Th6Mn23-type Hf6Co23, (110) surface plane by r2SCAN -> surface energy 2.52 J/m^2
Ag9 Al2 Ca1 [I41/amd], (312) surface plane by r2SCAN -> surface energy 0.96 J/m^2